Calculated properties

[r²SCAN+rVV10] Bi₃GeS₆ (Cmc2₁): calculated energy gap = 0.0 eV
[r²SCAN] B2 TaMo: magnetic moment = 0.0 μB/atom
[r²SCAN] La₃ZnO (Cmcm): volume per atom = 25 Å³ per atom
[r²SCAN] YPt3Ge (P4mm): volume per atom = 19 Å³ per atom
[r²SCAN] VFe₂B₄ (Immm): maximum local magnetic moment = 2.15 μB, saturation magnetic polarisation Js = 0.00 T, magnitude of the spin polarization at the Fermi level = 0.00 %, E(lowest non-FM order) − E(FM) = -21 meV per magnetic atom
[HSE] AgInSiS₄ (I4̄): calculated smallest direct band-gap energy Eg,dir = 3.27 eV
[r²SCAN+rVV10] Si₂S₃ (Pnma): magnetic moment = 0.0 μB/atom
[r²SCAN+rVV10] Hg4TeSe3 (P-43m): enthalpy of formation = -0.2 eV per atom
[r²SCAN+rVV10] Ti₄NbIn₃ (P4/mmm): K0 = 120 GPa
[r²SCAN] Li₃ZnNb₄O₁₂ (P1): modulus of rigidity = 85 GPa, Young's modulus of elasticity = 215 GPa
[r²SCAN+U] Cu₃O₂(BO₃) (P2₁/c): r2SCAN+U BTE phonon MFP at 50% thermal conductivity accumulation at room temperature = 20.8 nm, r2SCAN+U BTE 4ph share of heat-carrying phonon scattering at room temperature = 11.1 %
[r²SCAN] V₈Rh (I4/mmm): mass per unit volume = 7.13 g cm⁻³, E_hull (compound itself excluded from the hull) = 2 meV atom⁻¹, cohesive energy = 4.95 eV per atom, total DOS at the Fermi energy = 1.14 per eV per atom
[r²SCAN] Ni2Si (Pnma): middle principal plasma frequency normalised by the highest = 0.97, solar absorptance of a flat surface = 44 %, luminous transmittance in daylight (200 nm film) = 0.00 %, LSPR quality factor −ε′/ε″ (λ = 555 nm) = 0.07, power reflection coefficient at 555 nm = 51 %, polarization contrast in reflectance at 555 nm = 4 points
[HSE] Ra₂CuScO₄ (P4/mmm): calculated energy gap = 3.6 eV
[r²SCAN] Cr3Si-type V₃Pt: maximum local magnetic moment = 0.91 μB, saturation magnetic polarisation Js = 0.00 T, magnitude of the spin polarization at the Fermi level = 0.00 %, E(lowest non-FM order) − E(FM) = -36 meV per magnetic atom
[r²SCANh] CaIn₂O₄ (calcium indium oxide) (Pnma): high-frequency dielectric constant = 3.96, lowest optical phonon frequency at Γ = 65 cm⁻¹, highest phonon frequency at Γ with the non-analytical term correction = 674 cm⁻¹
[r²SCAN+DMFT at 600 K, paramagnetic] orthorhombic LaTiO3 (Pnma), double counting: following, kelvin: 600: calculated paramagnetic-phase band gap from dynamical mean-field theory = 0.0 eV [measured: LaTiO3 (orthorhombic perovskite, Pnma): band gap = 0.2 eV (Mott gap)]
[r²SCAN] SrAgAs (P63/mmc): K0 = 55 GPa
[Eliashberg theory (on r²SCAN's linear response, with PBEsol's spin-orbit correction)] K₃In₄Bi₄ (Immm): λ × mean-squared phonon energy from r2SCAN (SOC correction included, if any) = 32 meV², r2SCAN logarithmically averaged phonon energy ħω_log, with the spin-orbit coupling correction if any = 3.8 meV
[Meep, on r²SCAN] ScHf₂Sb (I4̄): extinction ratio of the wire-grid polariser at a wavelength of 365 nm = 25.2 dB, wire-grid polarizer transmittance at 365 nm = 65 %
[r²SCAN] In3PS3 (Cmc21): modulus of rigidity = 20 GPa, Young's modulus of elasticity = 50 GPa
[phonons alone in r²SCAN, at 300 K] MgSc₂S₃ (P3̄m1): electron MFP at room temperature (r²SCAN, incl. SOC correction if any) = 4.3 nm, intrinsic (phonon-limited) resistivity ρ at room temperature = 70.18 μΩ-cm
[HSE] CuInGeSe₄ (I4̄): calculated energy gap = 1.7 eV [measured: CuInGeSe4 (tetragonal): band gap = 1.26 eV]
[r²SCAN] CuAlSiO₄ (R3c): high-frequency dielectric constant = 2.39, lowest optical phonon frequency at Γ = 72 cm⁻¹, highest phonon frequency at Γ with the non-analytical term correction = 1129 cm⁻¹, mean infrared-active phonon frequency = 277 cm⁻¹